Simulation summary

crystal; system; theory; remark; result
beryllium-doped HfO2 in the polar Pca2_1 phase, Be on 3.12% of cation sites with compensating V_O on 1.56% of O sites; (111) film, +2% biaxial strain, Hf31BeO63 SQS cell, homogeneous polarization switching via the tetragonal phase; HSE06 on r2SCAN+rVV10 geometries; "not checked against measurements; the tetragonal structure is distorted"; switching barrier 55.0 meV per formula unit
reaction CH3OH* → CH3* + OH* on Rh(111) precovered with 2.5 Me-amd per nm²; 1.57 nm² cell, Me-amd: N,N'-dimethylacetamidinate; r2SCAN+rVV10//rev-vdW-DF2; "the same calculation in rev-vdW-DF2 missed its lab check on clean surfaces' barriers; the barrier may be too high, as the path starts above the reactants' lowest state; the slab's lower magnetic state isn't used; it binds differently on the clean surface; the clean surface's cell may differ in width"; energy of the transition state less that on the clean surface, both relative to the gas 0.03 eV
otherwise H-covered Ge(001)-2×1; reaction SiH2Br2(g) → SiH2Br* + Br* (dissociative adsorption) at the two atoms of one dimer (bare Ge and bare Ge), 2.56 nm² cell; transition-state theory on RPBE//r2SCAN+rVV10; "r2SCAN+rVV10 missed its lab check on barriers; a barrierless path may exist"; "log10 of the rate of crossing the barrier in s⁻¹ (from the gas at 1 Torr, per free site, 300 °C) -3.2; log10 of the rate of crossing the barrier in s⁻¹ (from the gas at 1 Torr, per free site, 400 °C) -2.6; log10 of the rate of crossing the barrier in s⁻¹ (from the gas at 1 Torr, per free site, 500 °C) -2.2"
(101)-oriented alpha-cristobalite SiO2 with 4.9 Q3 Si-OH surface sites per nm²; band of the Si-H stretch of SiH bonded to two N and O (one mode per cell) at the reacting site after the step Hf-O-H* + SiH(NMe2)3 → Hf-O-SiH(NMe2)2* + HNMe2 (earlier: HfCl4 binds at O-H and loses Cl as HCl, then H2O replaces the grafted group's Cl with OH, releasing HCl (three times)), cell area 1.6 nm²; rev-vdW-DF2; "not checked against measurements; the product may have lower forms"; infrared intensity (per cell, field normal to the surface) 50 km/mol